DFT results

When a SnO(001) (P4/nmm)/Ga2AsP(100) (P-4m2) [zincblende (110)] junction is calculated with r2SCAN+rVV10, the work of separation per unit area is 0.53 J m-2, the d_min (film–substrate) is 2.72 angstrom and the interfacial dipole shift is -0.87 eV.
We ran r2SCAN+rVV10 on a FePt(100) (P4/mmm)/HfO2(001) (P42/nmc) junction (remark: this method failed a lab check: work of separation) and found that its work of separation per unit area is 1.55 J m-2.
We ran r2SCAN+rVV10 on a Mo3Ge(111) (Pm-3n)/Pr2O2Se(0001) (P-3m1) junction (remark: this method failed a lab check: work of separation) and found that its work of separation per unit area is 2.96 J m-2.
We ran r2SCAN+rVV10 on Ba(110)/V2C(110) (ζ-Fe2N structure) and found that its interface separation energy is 1.98 J m-2, its interfacial work of adhesion (bounded above by 2γ of the metal) is 0.80 J m-2, its contact angle θ is 0 ° and its equilibrium interfacial distance d_0 is 2.11 angstrom.
We ran r2SCAN+rVV10 on an YZn(111) (Pm-3m)/WSe2(0001) (P63/mmc) junction (remark: this method failed a lab check: work of separation) and found that its work of separation per unit area is 0.90 J m-2.
When a Nb3Sn(110) (Pm-3n)/BP(110) (F-43m) junction is calculated with r2SCAN+rVV10 (remark: this method failed a lab check: work of separation), the work of separation per unit area is 4.33 J m-2.
We ran r2SCAN+rVV10 on Pnma Pt3Ge2(101) on P63/mcm Sc5Si3(0001) and found that its work of separation per unit area is 3.59 J m-2, its d_min (film–substrate) is 2.37 angstrom and its interfacial contact potential is 2.66 eV.
We ran r2SCAN+rVV10 on a MoSe2(0001) (P63/mmc)/BP(111)B (F-43m) junction and found that its work of separation per unit area is 0.47 J m-2, its d_min (film–substrate) is 3.41 angstrom and its interfacial dipole shift is -0.58 eV.
We ran r2SCAN+rVV10 on a ZrOS(110) (P213)/Mg2GeO4(110) (Fd-3m) junction and found that its work of separation per unit area is 2.30 J m-2, its d_min (film–substrate) is 1.94 angstrom and its interfacial dipole shift is 0.29 eV.
We ran r2SCAN+rVV10 on a TiSb2(110) (I4/mcm)/BaTiO3(100) (P4mm) junction (remark: this method failed a lab check: work of separation) and found that its work of separation per unit area is 0.84 J m-2.
We ran r2SCAN+rVV10 on a MnIr(110) (P4/mmm)/Ni3Si(110) (Pm-3m) junction and found that its work of separation per unit area is 4.65 J m-2, its d_min (film–substrate) is 2.35 angstrom and its interfacial contact potential is 0.50 eV.
When a Ga2Se3(010) (Cc)/YF3(010) (Pnma) junction is calculated with r2SCAN+rVV10, the work of separation per unit area is 0.30 J m-2, the d_min (film–substrate) is 1.88 angstrom and the interfacial dipole shift is 0.27 eV.
We ran r2SCAN+rVV10 on Pm-3m RuAl(100) on Cm B4C(010) (remark: this method failed a lab check: work of separation) and found that its work of separation per unit area is 5.69 J m-2.
We ran r2SCAN+rVV10 on an Y3Ge4(001) (Cmcm)/Zn(0001) (P63/mmc) junction and found that its work of separation per unit area is 1.50 J m-2, its d_min (film–substrate) is 2.45 angstrom and its interfacial contact potential is -1.33 eV.
When a Ta3Al2C(100) (P4132)/Zr3GeO8(001) (I-42m) junction is calculated with r2SCAN+rVV10 (remark: this method failed a lab check: work of separation), the work of separation per unit area is 2.36 J m-2.
When a ZnSnSb2(110) (I-42d)/InAs(110) (F-43m) junction is calculated with r2SCAN+rVV10, the work of separation per unit interface area is 1.33 J m-2, the closest approach of atoms across the junction is 2.41 angstrom and the potential step due to the interface dipole is 0.00 eV.
We ran r2SCAN+rVV10 on Pm-3m HoMg(110) on P6/mmm MgB2(10-11) and found that its work of separation per unit area is 2.52 J m-2, its d_min (film–substrate) is 2.36 angstrom and its interfacial contact potential is 0.12 eV.
When Fm-3m NiSi2(110) on P4/mmm CoPt(100) is calculated with r2SCAN+rVV10, the work of separation per unit area is 4.13 J m-2, the d_min (film–substrate) is 2.48 angstrom and the interfacial contact potential is -0.08 eV.
We ran r2SCAN+rVV10 on Cu(001)/Mo2N(001) (anti-anatase structure) and found that its interface separation energy is 3.00 J m-2, its interfacial work of adhesion (bounded above by 2γ of the metal) is 3.00 J m-2, its contact angle θ is 61 ° and its equilibrium interfacial distance d_0 is 2.04 angstrom.
We ran r2SCAN+rVV10 on P6/mmm YSi2(10-10) on C2/m Gd3BiO3(100) (remark: this method failed a lab check: work of separation) and found that its work of separation per unit area is 1.45 J m-2.
When a MoTe2(001) (P21/m)/Zn2SnO4(101) (Imma) [spinel (111)] junction is calculated with r2SCAN+rVV10 (remark: this method failed a lab check: work of separation), the work of separation per unit area is 0.79 J m-2.
We ran r2SCAN+rVV10 on Pbcm PbO(100) on R-3m CdCN2(01-12) and found that its work of separation per unit area is 0.43 J m-2, its d_min (film–substrate) is 3.16 angstrom and its interfacial dipole shift is -0.22 eV.
We ran r2SCAN+rVV10 on a Ni2Si(101) (Pnma)/PtSn(10-10) (P63/mmc) junction and found that its work of separation per unit area is 2.34 J m-2, its d_min (film–substrate) is 2.45 angstrom and its interfacial contact potential is 0.49 eV.
We ran r2SCAN+rVV10 on a Mo5Si3(101) (I4/mcm)/TiAl3(112) (I4/mmm) junction and found that its work of separation per unit area is 3.71 J m-2, its d_min (film–substrate) is 2.54 angstrom and its interfacial contact potential is 0.20 eV.
When a Ga(001) (Cmce)/K2PdCl6(111) (Fm-3m) junction is calculated with r2SCAN+rVV10 (remark: this method failed a lab check: work of separation), the work of separation per unit area is 0.82 J m-2.
When a Li(111) (Im-3m)/HfS2(0001) (P-3m1) junction is calculated with r2SCAN+rVV10 (remark: this method failed a lab check: work of separation), the work of separation per unit area is 1.43 J m-2.
We ran r2SCAN+rVV10 on a SiS2(010) (Ibam)/Cu2HgSiTe4(001) (I-42m) junction and found that its work of separation per unit area is 0.20 J m-2, its d_min (film–substrate) is 2.39 angstrom and its interfacial dipole shift is -0.45 eV.
When BL Ca2CuO2Br2 is calculated with r2SCAN+rVV10, the separation energy per unit area is 0.28 J m-2, the shear stiffness K_s is 26.6 GPa/nm and the vertical distance between the layers' facing surface atoms is 2.724 angstrom.
We ran r2SCAN+rVV10 on Ag(001)/GeO2(100) (rutile structure) (remark: this method failed a lab check: a work of adhesion's change between two substrates) and found that its interface separation energy is 0.68 J m-2, its interfacial work of adhesion (bounded above by 2γ of the metal) is 0.68 J m-2 and its contact angle θ is 118 °.
When a Mg2Sn(111) (Fm-3m)/SrCaGe(001) (Pnma) junction is calculated with r2SCAN+rVV10, the work of separation per unit area is 1.15 J m-2, the d_min (film–substrate) is 2.58 angstrom and the interfacial dipole shift is 0.76 eV.
We ran r2SCAN+rVV10 on I4/mmm Sr4As2O(001) on I-42d ZnGeAs2(100) and found that its work of separation per unit area is 1.09 J m-2, its d_min (film–substrate) is 2.36 angstrom and its interfacial dipole shift is -1.15 eV.
When a PbZrO3(011) (Pbam)/Mg3Nb6O11(10-10) (P-3m1) junction is calculated with r2SCAN+rVV10, the work of separation per unit area is 2.59 J m-2, the d_min (film–substrate) is 1.97 angstrom and the interfacial dipole shift is -0.13 eV.